compound & case & functional & remark & result \\
\hline
SiOCH model surface of methylated a-SiO$_{2}$ (2.8 Si-CH$_{3}$/nm², 1.4 OH/nm²) & inhibitor layer of isopropanol (bound by iPrOH + OH* → C3H7O* + H2O), 1.45 nm² cell & optB88-vdW//r²SCAN+rVV10 & r2SCAN+rVV10 missed its lab check on layers' densities and losses; another form might fill its gaps; one patch of a glass that a learned potential made; the slab may have a lower form; this layer may not form & reaction energy per added molecule (from 0 to 0.7 per nm²) -0.39 eV; reaction energy per added molecule (from 0.7 to 1.4 per nm²) 0.86 eV \\
clean Cu(100) & ordered monolayer of the phosphonic acid C6H7O3P (R-PO(OH)2 → RPO3H* + ½ H2, R = phenyl) & rev-vdW-DF2 & not checked against measurements; a small difference, which magnifies errors; at one density or more, a proton has passed between the heads, so the equation gives their average form & reaction energy per added molecule (on going from 4.51 to 5.26 per nm², negative if favourable) 0.0 eV \\
HfO$_{2}$($\bar{1}$11) (monoclinic, clean surface) & ordered monolayer of the sulfonic acid C18H38O3S (R-SO3H → RSO3* + H*, R = octadecyl, H* on a surface anion) & optB88-vdW on rev-vdW-DF2 geometries & not checked against measurements; a small difference, which magnifies errors & reaction energy per added molecule (on going from 2.29 to 4.58 per nm², negative if favourable) -3.6 eV \\
clean Mo(110) & inhibitor layer of butanoic acid (bound by nPrCOOH → C4H7O* + O* + ½ H2), 1.54 nm² cell & RPBE//r²SCAN+rVV10 & r2SCAN+rVV10 missed its lab check on layers' densities and losses; the first product reacted further & reaction energy per added molecule (from 0 to 0.7 per nm²) -2.44 eV; reaction energy per added molecule (from 0.7 to 1.3 per nm²) -2.30 eV; reaction energy per added molecule (from 1.3 to 2 per nm²) -2.00 eV; reaction energy per added molecule (from 2 to 2.6 per nm²) -1.80 eV; reaction energy per added molecule (from 2.6 to 3.3 per nm²) -1.03 eV; reaction energy per added molecule (from 3.3 to 3.9 per nm²) -0.64 eV \\
bare Ru(0001) & inhibitor layer of butanoic acid (bound by nPrCOOH → C4H7O2* + ½ H2), 1.57 nm² cell & rev-vdW-DF2//r²SCAN+rVV10 & r2SCAN+rVV10 missed its lab check on layers' densities and losses & reaction energy per added molecule (from 4.4 to 5.1 per nm²) -1.47 eV; reaction energy per added molecule (from 5.1 to 5.7 per nm²) -1.21 eV; reaction energy per added molecule (from 5.7 to 6.3 per nm²) -0.96 eV; reaction energy per added molecule (from 6.3 to 7 per nm²) 0.99 eV \\
bare W(110) & ordered monolayer of the alkyne C14H26 (R-C≡CH → RCC* + ½ H2, R = dodecyl) & BEEF-vdW on rev-vdW-DF2 geometries & not checked against measurements; a small difference, which magnifies errors & reaction energy per added molecule (on going from 3.54 to 4.04 per nm², negative if favourable) -3.9 eV; reaction energy per added molecule (on going from 4.04 to 4.72 per nm², negative if favourable) -3.2 eV \\